Relaxed structures from a DFT study of Tl on Si's site at the 90° Shockley partial in Si (Fd-3m)

They can include metastable forms and reference structures, such as a clean host or a free molecule. Learned potentials proposed many of the starting structures, and made any amorphous part.

The defect in the dipole's cell (Si575Tl, net moment 1 μB), relaxed in r2SCAN:
576
Lattice="18.8433 -18.9121 -0.0004 21.0148 18.9121 -0.0003 0 0 15.3992" pbc="T T T"
Si 16.454 -12.986 0.05
Si 23.081 -12.994 0.046
Si 18.669 -12.201 0.042
Si 25.254 -12.162 0.038
Si 11.928 -9.84 0.035
Si 18.635 -9.841 -0.001
Si 14.168 -9.042 0.001
Si 9.704 -5.783 0.048
Si 26.255 9.06 0.002
Si 28.493 9.863 0.034
Si 15.166 12.157 0.033
Si 21.75 12.213 0.037
Si 17.333 13.005 0.037
Si 23.965 13 0.048
Si 21.004 -16.152 0.102
Si 16.552 -15.347 0.094
Si 7.473 -6.651 0.052
Si 9.694 -3.368 0.068
Si 31.762 -2.87 0.107
Si 5.062 -2.746 0.108
Si 35.354 2.765 0.105
Si 8.647 2.895 0.128
Si 30.712 3.414 0.09
Si 4.338 3.567 0.103
Si 30.708 5.822 0.058
Si 32.947 6.674 0.054
Si 17.226 15.36 0.087
Si 23.866 15.36 0.091
Si 19.407 16.162 0.094
Si 37.929 -0.395 0.179
Si 2.476 0.403 0.191
Si 35.659 0.404 0.232
Si 4.734 -0.391 0.261
Si 9.091 0.618 0.533
Si 31.302 -0.603 0.588
Si 11.361 0.628 1.423
Si 29.036 -0.617 1.475
Si 15.746 -0.395 1.69
Si 24.647 0.409 1.728
Si 26.365 -5.931 1.847
Si 26.422 -3.593 1.814
Si 13.148 -3.47 1.824
Si 19.896 -3.542 1.83
Si 28.635 -2.906 1.799
Si 15.449 -2.74 1.819
Si 22.13 -2.737 1.823
Si 22.395 -0.387 1.77
Si 18.01 0.393 1.753
Si 18.289 2.741 1.813
Si 24.967 2.754 1.83
Si 11.776 2.909 1.783
Si 20.524 3.55 1.827
Si 27.266 3.495 1.843
Si 13.991 3.593 1.801
Si 14.054 5.931 1.841
Si 15.292 -9.835 1.931
Si 21.944 -9.846 1.919
Si 28.519 -9.802 1.865
Si 17.524 -9.053 1.919
Si 24.14 -9.041 1.908
Si 30.736 -6.794 1.862
Si 17.556 -6.69 1.877
Si 24.16 -6.698 1.869
Si 19.789 -5.901 1.869
Si 13.084 -5.85 1.88
Si 20.632 5.909 1.865
Si 27.334 5.874 1.89
Si 16.26 6.697 1.864
Si 22.864 6.701 1.877
Si 9.686 6.795 1.86
Si 16.282 9.04 1.904
Si 22.897 9.064 1.917
Si 11.903 9.803 1.865
Si 25.128 9.85 1.931
Si 18.475 9.854 1.914
Si 17.694 -16.14 2.024
Si 19.891 -15.349 2.02
Si 13.089 -13.011 1.982
Si 19.784 -12.993 1.972
Si 15.316 -12.205 1.969
Si 21.982 -12.2 1.964
Si 10.812 -9.017 1.961
Si 10.825 -6.613 1.962
Si 32.912 -5.98 1.957
Si 6.315 -5.882 1.982
Si 32.847 -3.645 2.017
Si 6.242 -3.511 2.019
Si 34.978 -2.756 2.027
Si 8.464 -2.647 2.029
Si 31.954 2.664 2.035
Si 5.438 2.768 2.037
Si 34.176 3.528 2.018
Si 7.567 3.659 2.041
Si 7.507 5.99 1.968
Si 29.59 6.648 1.971
Si 29.605 9.049 1.965
Si 18.436 12.21 1.955
Si 25.104 12.22 1.967
Si 20.634 13.003 1.967
Si 20.526 15.36 2.012
Si 22.725 16.153 2.022
Si 1.402 -0.4 2.106
Si 39.004 0.41 2.099
Si 34.609 -0.408 2.194
Si 5.807 0.422 2.207
Si 8.086 -0.31 2.391
Si 32.329 0.327 2.422
Si 12.375 -0.304 3.418
Si 28.038 0.318 3.461
Si 25.745 -0.397 3.613
Si 14.67 0.405 3.591
Si 29.646 -3.751 3.743
Si 25.419 -2.741 3.73
Si 12.024 -2.644 3.74
Si 19.077 -0.399 3.691
Si 21.329 0.41 3.7
Si 14.999 2.747 3.718
Si 17.223 3.533 3.742
Si 10.773 3.756 3.734
Si 18.637 -9.84 3.848
Si 25.225 -9.827 3.837
Si 27.421 -9.053 3.792
Si 20.852 -9.049 3.838
Si 14.196 -6.663 3.809
Si 20.882 -6.69 3.798
Si 27.423 -6.733 3.775
Si 29.642 -6.057 3.775
Si 16.45 -5.9 3.796
Si 23.096 -5.888 3.789
Si 16.549 -3.537 3.751
Si 23.198 -3.531 3.75
Si 18.81 -2.751 3.751
Si 28.396 2.662 3.754
Si 21.607 2.761 3.753
Si 23.868 3.552 3.76
Si 17.328 5.888 3.781
Si 23.968 5.915 3.801
Si 10.779 6.06 3.772
Si 12.999 6.736 3.771
Si 19.54 6.698 3.795
Si 26.221 6.684 3.818
Si 13.002 9.055 3.791
Si 19.571 9.057 3.833
Si 15.198 9.832 3.83
Si 21.786 9.85 3.846
Si 16.555 -15.346 3.94
Si 16.455 -12.986 3.898
Si 23.083 -12.992 3.895
Si 18.671 -12.2 3.89
Si 25.255 -12.16 3.887
Si 11.928 -9.842 3.884
Si 14.167 -9.043 3.851
Si 7.471 -6.645 3.904
Si 9.703 -5.781 3.898
Si 9.693 -3.367 3.918
Si 30.727 3.389 3.922
Si 30.716 5.807 3.9
Si 32.948 6.672 3.902
Si 26.252 9.064 3.855
Si 28.489 9.872 3.886
Si 15.167 12.167 3.875
Si 21.752 12.21 3.886
Si 17.339 13.002 3.887
Si 23.967 12.999 3.897
Si 17.238 15.355 3.94
Si 23.868 15.359 3.939
Si 19.415 16.162 3.946
Si 21.009 -16.15 3.951
Si 31.774 -2.888 3.963
Si 5.064 -2.747 3.957
Si 37.945 -0.392 4.035
Si 2.486 0.405 4.032
Si 35.358 2.761 3.953
Si 8.646 2.896 3.978
Si 4.341 3.568 3.951
Si 4.74 -0.391 4.105
Si 35.686 0.404 4.091
Si 31.328 -0.613 4.388
Si 9.088 0.618 4.384
Si 29.066 -0.619 5.305
Si 11.359 0.627 5.273
Si 15.744 -0.395 5.543
Si 28.645 -2.903 5.643
Si 22.417 -0.386 5.613
Si 18.006 0.395 5.609
Si 24.68 0.406 5.563
Si 11.776 2.908 5.633
Si 28.519 -9.801 5.714
Si 30.738 -6.792 5.709
Si 17.558 -6.689 5.726
Si 24.163 -6.695 5.717
Si 19.791 -5.899 5.717
Si 26.369 -5.927 5.695
Si 13.084 -5.849 5.729
Si 26.43 -3.588 5.66
Si 13.147 -3.47 5.674
Si 19.899 -3.54 5.679
Si 15.448 -2.739 5.67
Si 22.134 -2.735 5.671
Si 18.286 2.743 5.667
Si 24.975 2.753 5.677
Si 27.275 3.487 5.687
Si 13.991 3.593 5.651
Si 20.522 3.551 5.682
Si 14.053 5.931 5.691
Si 20.63 5.91 5.718
Si 27.338 5.869 5.736
Si 16.262 6.693 5.708
Si 22.863 6.702 5.731
Si 9.685 6.795 5.709
Si 16.285 9.034 5.743
Si 11.903 9.804 5.713
Si 13.092 -13.009 5.83
Si 19.788 -12.99 5.82
Si 15.319 -12.204 5.817
Si 21.985 -12.197 5.813
Si 15.294 -9.833 5.779
Si 21.947 -9.843 5.768
Si 17.526 -9.051 5.768
Si 10.813 -9.016 5.809
Si 24.142 -9.038 5.757
Si 10.825 -6.613 5.811
Si 32.918 -5.989 5.806
Si 6.314 -5.88 5.834
Si 7.507 5.99 5.818
Si 29.593 6.647 5.808
Si 29.606 9.048 5.808
Si 22.896 9.065 5.77
Si 18.478 9.851 5.762
Si 25.127 9.851 5.784
Si 18.442 12.206 5.804
Si 25.103 12.222 5.82
Si 20.639 13.001 5.816
Si 17.7 -16.137 5.87
Si 19.896 -15.345 5.867
Si 32.86 -3.656 5.87
Si 6.24 -3.509 5.871
Si 34.988 -2.758 5.876
Si 8.462 -2.646 5.88
Si 39.042 0.417 5.938
Si 31.961 2.661 5.877
Si 5.436 2.768 5.888
Si 34.182 3.53 5.865
Si 7.566 3.659 5.891
Si 20.535 15.356 5.86
Si 22.731 16.152 5.871
Si 1.425 -0.398 5.95
Si 34.626 -0.409 6.042
Si 5.8 0.422 6.06
Si 8.082 -0.31 6.243
Si 32.341 0.319 6.227
Si 12.373 -0.303 7.269
Si 28.065 0.313 7.309
Si 14.667 0.406 7.441
Si 19.088 -0.399 7.539
Si 25.766 -0.397 7.459
Si 21.347 0.408 7.546
Si 27.421 -9.053 7.641
Si 20.884 -6.688 7.646
Si 27.425 -6.733 7.623
Si 29.644 -6.056 7.623
Si 16.453 -5.898 7.645
Si 23.098 -5.886 7.637
Si 29.653 -3.751 7.589
Si 16.552 -3.536 7.6
Si 23.203 -3.529 7.597
Si 18.814 -2.749 7.6
Si 25.425 -2.74 7.577
Si 12.023 -2.644 7.591
Si 14.997 2.748 7.569
Si 28.406 2.662 7.602
Si 21.612 2.76 7.602
Si 17.22 3.538 7.594
Si 23.875 3.547 7.609
Si 10.772 3.754 7.583
Si 17.324 5.895 7.634
Si 10.778 6.058 7.622
Si 12.997 6.736 7.62
Si 19.538 6.7 7.647
Si 13 9.055 7.64
Si 16.462 -12.979 7.746
Si 23.082 -12.992 7.745
Si 18.675 -12.196 7.739
Si 25.254 -12.16 7.736
Si 11.931 -9.837 7.732
Si 18.64 -9.836 7.697
Si 25.224 -9.827 7.687
Si 14.17 -9.04 7.699
Si 20.854 -9.046 7.687
Si 14.198 -6.66 7.658
Si 9.703 -5.782 7.748
Si 30.718 5.822 7.74
Si 23.972 5.911 7.651
Si 26.227 6.677 7.667
Si 32.953 6.679 7.749
Si 19.569 9.059 7.686
Si 26.254 9.059 7.704
Si 15.204 9.811 7.671
Si 21.783 9.852 7.699
Si 28.492 9.865 7.735
Si 15.18 12.136 7.709
Si 21.75 12.213 7.739
Si 17.343 12.996 7.734
Si 23.965 13.001 7.75
Si 21.005 -16.151 7.802
Si 16.564 -15.338 7.787
Si 7.472 -6.649 7.753
Si 9.692 -3.367 7.768
Si 31.784 -2.894 7.807
Si 5.062 -2.746 7.81
Si 35.372 2.771 7.796
Si 8.646 2.895 7.828
Si 30.731 3.416 7.751
Si 4.338 3.567 7.802
Si 17.246 15.349 7.787
Si 23.866 15.361 7.792
Si 19.422 16.16 7.791
Si 37.985 -0.39 7.862
Si 2.476 0.404 7.893
Si 35.753 0.419 7.902
Si 4.734 -0.391 7.962
Si 31.354 -0.613 8.207
Si 9.087 0.617 8.234
Si 11.358 0.627 9.123
Si 29.1 -0.627 9.157
Si 15.745 -0.395 9.39
Si 24.7 0.402 9.414
Si 26.367 -5.931 9.544
Si 26.433 -3.591 9.506
Si 13.148 -3.47 9.524
Si 19.903 -3.538 9.528
Si 28.649 -2.908 9.492
Si 15.449 -2.739 9.519
Si 22.14 -2.734 9.52
Si 22.43 -0.387 9.465
Si 18.009 0.395 9.454
Si 18.287 2.744 9.515
Si 24.983 2.749 9.528
Si 11.775 2.909 9.483
Si 27.285 3.48 9.539
Si 13.99 3.594 9.501
Si 20.524 3.551 9.529
Si 14.052 5.933 9.541
Si 15.301 -9.822 9.629
Si 21.945 -9.845 9.617
Si 28.517 -9.805 9.563
Si 17.532 -9.045 9.617
Si 24.14 -9.041 9.607
Si 30.732 -6.791 9.562
Si 17.562 -6.684 9.575
Si 24.162 -6.697 9.566
Si 32.931 -6.029 9.633
Si 19.795 -5.896 9.567
Si 13.084 -5.849 9.579
Si 20.631 5.91 9.567
Si 27.344 5.863 9.587
Si 16.258 6.7 9.564
Si 22.864 6.701 9.579
Si 9.684 6.792 9.558
Si 16.28 9.044 9.604
Si 22.897 9.065 9.618
Si 11.9 9.805 9.564
Si 18.475 9.854 9.616
Si 25.128 9.85 9.632
Si 17.692 -16.139 9.723
Si 19.89 -15.348 9.719
Si 13.109 -12.983 9.679
Si 19.785 -12.992 9.671
Si 15.332 -12.188 9.666
Si 21.982 -12.199 9.663
Si 10.814 -9.016 9.659
Si 10.826 -6.613 9.661
Si 6.315 -5.882 9.684
Si 32.882 -3.713 9.683
Si 6.241 -3.511 9.721
Si 34.987 -2.76 9.713
Si 8.462 -2.647 9.73
Si 31.989 2.73 9.686
Si 5.435 2.768 9.738
Si 34.205 3.566 9.707
Si 7.565 3.657 9.74
Si 7.505 5.988 9.667
Si 29.599 6.64 9.661
Si 29.609 9.043 9.66
Si 18.437 12.209 9.659
Si 25.103 12.221 9.669
Si 20.634 13.005 9.669
Si 20.528 15.361 9.716
Si 22.726 16.154 9.725
Si 1.403 -0.398 9.814
Si 34.705 -0.396 9.829
Si 39.008 0.412 9.808
Si 5.802 0.422 9.911
Si 32.502 0.43 9.893
Si 8.082 -0.31 10.093
Si 12.374 -0.304 11.118
Si 28.11 0.304 11.179
Si 25.787 -0.408 11.315
Si 14.669 0.406 11.29
Si 29.618 -3.779 11.446
Si 16.553 -3.536 11.449
Si 23.205 -3.532 11.447
Si 18.815 -2.749 11.448
Si 25.431 -2.749 11.428
Si 12.023 -2.644 11.44
Si 19.087 -0.399 11.385
Si 21.344 0.409 11.389
Si 14.998 2.748 11.418
Si 21.613 2.76 11.449
Si 17.221 3.537 11.443
Si 10.772 3.756 11.434
Si 18.638 -9.838 11.548
Si 25.215 -9.838 11.537
Si 27.41 -9.07 11.491
Si 14.171 -9.039 11.55
Si 20.853 -9.048 11.538
Si 27.404 -6.756 11.473
Si 14.198 -6.66 11.509
Si 20.884 -6.69 11.496
Si 29.615 -6.077 11.477
Si 16.453 -5.897 11.495
Si 23.099 -5.889 11.487
Si 28.423 2.657 11.454
Si 23.875 3.548 11.455
Si 17.325 5.893 11.484
Si 23.973 5.911 11.498
Si 10.778 6.061 11.472
Si 12.997 6.738 11.47
Si 19.538 6.7 11.496
Si 26.227 6.679 11.513
Si 12.999 9.058 11.491
Si 19.569 9.058 11.536
Si 15.197 9.831 11.534
Si 21.784 9.852 11.547
Si 16.553 -15.343 11.641
Si 16.456 -12.982 11.599
Si 23.077 -12.997 11.595
Si 18.672 -12.199 11.591
Si 25.249 -12.169 11.586
Si 11.931 -9.836 11.583
Si 7.472 -6.65 11.603
Si 9.704 -5.783 11.598
Si 9.693 -3.368 11.618
Si 31.778 -3.052 11.596
Si 30.752 3.39 11.607
Si 30.727 5.807 11.593
Si 32.955 6.681 11.598
Si 26.255 9.06 11.552
Si 28.493 9.864 11.584
Si 15.164 12.165 11.581
Si 21.75 12.212 11.588
Si 17.334 13.006 11.588
Si 23.965 13 11.599
Si 17.231 15.361 11.64
Si 23.865 15.36 11.642
Si 19.409 16.166 11.648
Si 21.002 -16.153 11.653
Si 5.062 -2.747 11.659
Si 37.928 -0.389 11.743
Si 2.477 0.403 11.744
Si 35.352 2.774 11.652
Si 8.646 2.896 11.678
Si 4.335 3.564 11.652
Si 4.734 -0.392 11.812
Si 35.663 0.414 11.794
Tl 31.367 -0.549 11.982
Si 9.089 0.618 12.084
Si 11.359 0.628 12.973
Si 28.943 -0.63 13.148
Si 15.746 -0.395 13.239
Si 22.422 -0.387 13.306
Si 18.009 0.395 13.303
Si 24.689 0.403 13.253
Si 11.776 2.909 13.333
Si 28.516 -9.804 13.415
Si 30.729 -6.794 13.41
Si 17.56 -6.686 13.425
Si 24.152 -6.707 13.419
Si 19.793 -5.899 13.417
Si 26.355 -5.947 13.397
Si 13.084 -5.849 13.429
Si 26.415 -3.614 13.365
Si 13.148 -3.47 13.373
Si 19.902 -3.54 13.377
Si 28.621 -2.925 13.358
Si 15.449 -2.739 13.368
Si 22.139 -2.736 13.368
Si 18.288 2.743 13.364
Si 24.981 2.75 13.373
Si 27.281 3.487 13.379
Si 13.991 3.594 13.35
Si 20.524 3.55 13.377
Si 14.053 5.932 13.39
Si 20.631 5.91 13.416
Si 27.342 5.868 13.433
Si 16.259 6.7 13.413
Si 22.864 6.701 13.427
Si 9.684 6.793 13.41
Si 11.899 9.803 13.415
Si 13.097 -12.991 13.531
Si 19.783 -12.994 13.522
Si 15.324 -12.195 13.519
Si 21.98 -12.203 13.514
Si 15.297 -9.827 13.48
Si 21.941 -9.85 13.469
Si 10.814 -9.018 13.51
Si 17.528 -9.048 13.468
Si 24.135 -9.048 13.458
Si 10.826 -6.614 13.511
Si 32.91 -5.993 13.518
Si 6.315 -5.883 13.533
Si 7.505 5.988 13.518
Si 29.599 6.637 13.508
Si 16.28 9.043 13.453
Si 29.61 9.041 13.509
Si 22.897 9.065 13.467
Si 25.128 9.85 13.481
Si 18.474 9.855 13.464
Si 18.435 12.211 13.507
Si 25.103 12.221 13.518
Si 20.633 13.004 13.518
Si 17.689 -16.139 13.575
Si 19.887 -15.35 13.57
Si 32.839 -3.662 13.569
Si 6.241 -3.511 13.571
Si 34.96 -2.753 13.57
Si 8.463 -2.647 13.579
Si 31.962 2.733 13.608
Si 5.436 2.767 13.588
Si 34.192 3.555 13.572
Si 7.565 3.657 13.591
Si 20.526 15.36 13.564
Si 22.724 16.153 13.574
Si 1.403 -0.4 13.66
Si 34.56 -0.408 13.73
Si 39.008 0.412 13.656
Si 5.802 0.421 13.76
Si 8.083 -0.31 13.943
Si 32.337 0.471 14.146
Si 12.375 -0.304 14.967
Si 27.968 0.335 15.064
Si 14.67 0.405 15.139
Si 19.086 -0.4 15.233
Si 25.702 -0.403 15.188
Si 21.342 0.408 15.237
Si 27.42 -9.055 15.343
Si 20.879 -6.693 15.348
Si 27.421 -6.735 15.326
Si 29.641 -6.06 15.328
Si 16.452 -5.899 15.345
Si 23.092 -5.893 15.339
Si 29.641 -3.755 15.3
Si 16.552 -3.537 15.299
Si 23.193 -3.536 15.301
Si 18.814 -2.751 15.297
Si 25.413 -2.752 15.281
Si 12.024 -2.644 15.29
Si 14.999 2.748 15.267
Si 28.385 2.674 15.312
Si 21.612 2.76 15.298
Si 17.222 3.537 15.292
Si 23.874 3.548 15.303
Si 10.773 3.755 15.284
Si 17.325 5.893 15.333
Si 23.973 5.912 15.347
Si 10.779 6.06 15.322
Si 12.998 6.736 15.32
Si 19.538 6.7 15.344
Si 13 9.055 15.341
Si 25.223 -9.829 15.388
Si 20.85 -9.051 15.388
Si 14.197 -6.662 15.359
Si 26.226 6.68 15.362
Si 19.569 9.059 15.384
Si 15.198 9.825 15.385
Si 21.784 9.852 15.396
